r2SCAN+rVV10//rev-vdW-DF2 run on reaction Ti(N(CH3)2)2Cl2* → Ti(N(CH3)2)2Cl* + Cl* on Al-terminated Al3Ti(110) precovered with 8.6 C per nm², 1.4 nm² of surface per periodic cell (remark: the same calculation in rev-vdW-DF2 missed its lab check on clean surfaces' barriers; the surface itself rearranges; the layer rearranges into a higher form than its reference, and a lower one may exist; an adsorbed state may be short-lived; the layer rearranges into a lower form than its reference; the layer has a lower arrangement that the search missed; the barrier may be too high, as the path starts above the reactants' lowest state; counts from the reactant's rearranged layer; may include a further rebuilding of the surface; the barrier may be too low, as DFT didn't follow the whole path) finished: reverse barrier height, Eb,rev, from products at infinite separation on the surface = 1.56 eV
r²SCAN run on zircon (ZrSiO4), missing O atom, net magnetization 0 μB (q = +2), 1 μB (q = +1) (remark: one charge is never the lowest (negative U); other motions may carry the capture; one vibration describes it poorly; such barriers missed their lab check, and real ones can be far lower) finished: non-radiative electron-capture barrier by Marcus theory, starting from charge state +2 = 0.02 eV
r²SCAN run on TiB2 (titanium diboride) in P6/mmm, vacancy-mediated migration of Re, Ti-site species + V_Ti pair, chemical-potential range cut off by elemental precipitation or spontaneous vacancies, stability against other compounds not imposed (remark: this method missed its lab check; may not be converged with the cell's size; diffusion in real samples may be far faster) finished: activation energy of diffusion with equilibrium vacancies, Ti-rich = 11.39 eV, activation energy of diffusion with equilibrium vacancies, B-rich = 8.02 eV
r²SCAN run on am-In2O3, O atom (bonded to 4 In at 2.11 to 2.41 Å), pristine structure from quench run 6 (remark: such values missed their lab check; a learned potential made the glass) finished: nuclear quadrupole coupling constant C_Q of ¹⁷O = 3.79 MHz, electric field gradient asymmetry parameter = 0.33
binary-encounter-Bethe (BEB) theory on Hartree-Fock orbitals with an ωB97M-V threshold run on gaseous NiS, name: nickel monosulfide (remark: not checked against measurements) finished: peak electron-impact total ionization cross section (TICS) = 7.26 Å², energy of the electron-impact ionisation cross-section maximum = 72 eV
r²SCAN run on wurtzite AlN with Sr on 25% of the cation sites and Ge on 25% of the cation sites, stress-free, one quasi-random Al24Sr12Ge12N48 cell finished: stiffened longitudinal acoustic velocity along c = 7.55 km s⁻¹
r²SCAN run on amorphous oxide with a metal composition of In:Ga:Zn = 3:1:1, In atom (with a share of the trapped electrons; neighbours O at 2.13, 2.13, 2.28 and 2.31 Å; nearest metal In at 2.91 Å; 1.91 Å from the defect) at an O vacancy with one H 3.4 Å away (charge -1; as H on metal; the missing O was bonded to 2 In, 1 Ga and 1 Zn; the metals nearest to the vacant site are In at 1.9 Å, In at 1.9 Å, In at 2.5 Å, Zn at 2.5 Å and Ga at 3.3 Å) (remark: a learned potential made the glass; metals trap two of the electrons, and in HSE06 such forms are almost never as stable as charge +1) finished: gain ΔNs in sphere-integrated s-state occupation, referenced to the same atom in the defect-free system = 0.13
B3LYP-D4/C-PCM run on first intermediate in the aqueous cleavage of the Si-O bond of Si(CH3)2(OH)-OH (a cluster model of a low-k organosilicate) by water, 3 further explicit waters, in pure water, associative path; at this point: adduct finished: Si(central)–O(leaving) bond length = 1.830 Å
HSE06-D3(BJ)//r2SCAN+rVV10 run on monoclinic ZrO2(001) hydroxylated to 7.5 bridging OH/nm², reaction O-Zr(NMe2)3* + H2O → O-Zr(NMe2)2(OH)* + HNMe2 (co-reactant's ligand exchange; following O-H* + Zr(NMe2)4 → O-Zr(NMe2)3* + HNMe2; the grafted Zr is bonded to two O and one OH of the surface), calculated in a cell of 1.07 square nanometers (remark: not checked against measurements) finished: adsorption energy E_ads of the reactant (negative = exothermic) = -0.85 eV, reaction energy with reactants and products at infinite separation = -0.36 eV, reaction energy from separated reactants to separated products at the most favorable site found = -0.89 eV, reaction energy ΔE from non-interacting reactants to adsorbed products, desorption not included = -1.32 eV, energy change on desorption of the product molecule (adsorbed → gas) = 0.96 eV
harmonic transition-state theory on rev-vdW-DF2 run on reaction Si2Cl6* → 2 SiCl3* on Ni/Si-terminated NiSi(111) precovered with 1.9 (EtCp) per nm², 1.54 nm² of surface per periodic cell (remark: this method missed its lab check on clean surfaces' barriers; a lower path, on which other bonds change too, may exist; no saddle, and the path may rise further; may be too fast, as any rise to the separated fragments isn't counted) finished: decadic logarithm of the forward rate coefficient in s⁻¹ at 200 °C = 2.5, decadic logarithm of the forward rate coefficient in s⁻¹ at 300 °C = 4.6, decadic logarithm of the forward rate coefficient in s⁻¹ at 400 °C = 6.0, log10 of the reactive uptake coefficient at 300 °C, excluding site blocking by the layer = -7.5
RPBE//rev-vdW-DF2 run on the reaction Al(CH3)I2* → Al(CH3)I* + I* on Mo(110) finished: apparent activation energy relative to the gas-phase reactant = -2.59 eV
HSE06 + transition-state theory with a kT/h prefactor run on an O vacancy near the interface of Al2O3 on As-terminated GaAs(001), 2.5 Å into the amorphous Al2O3 from interface 1, the upper As-terminated (001) face of GaAs against Al2O3, total charge +1, reaction: H in the O vacancy → the vacancy + H on a nearby anion (remark: one path at one site in one model; the products have a lower arrangement; not checked against measurements) finished: common logarithm of the zero-point-corrected back-reaction rate in s⁻¹ at 125 °C = 5.9, common logarithm of the zero-point-corrected back-reaction rate in s⁻¹ at 400 °C = 9.0
r2SCAN on HSE06 geometries run on wurtzite zinc oxide, vacancy–Cu complex (v_O–Cu_Zn), charge 0, spin 1/2, about Cs symmetry, nucleus: Cu with 3 O at 1.91 to 1.95 Å, part of the defect and with the most spin (remark: transition-metal guests' couplings missed their lab check; this charge is never the stable one; much of the isotropic part may be the PAW potential's error; the orbital term is left out, and may be large) finished: copper-63 isotropic hyperfine parameter = -195 MHz
DD-PBE0 on HSE06 geometries run on cubic diamond (carbon), substitutional Ni dopant, charge 0, spin 1, about C3v symmetry, nucleus: Ni with 4 C at 1.76 to 1.77 Å, part of the defect and with the most spin (remark: not checked against measurements) finished: nickel-61 quadrupolar coupling constant CQ = 79.8 MHz
HSE06 on r2SCAN+rVV10 geometries run on a (111) superlattice of rock-salt MgO and CaO, 2 and 2 cation planes in turn, stress-free, space group R-3m (remark: not checked against measurements) finished: calculated energy gap = 5.7 eV
transition-state theory on PBEsol with r2SCAN+rVV10's prefactor run on single In adatom at a close-packed step of Al(100) (remark: the same calculation in r2SCAN+rVV10 missed its lab check on barriers) finished: per-path rate constant for interlayer hopping down the step at 25 °C = 580 s⁻¹, per-path rate constant for interlayer hopping down the step at 100 °C = 46000 s⁻¹, per-path rate constant for interlayer hopping down the step at 250 °C = 6.7e+06 s⁻¹, per-path rate constant for interlayer hopping down the step at 400 °C = 1.1e+08 s⁻¹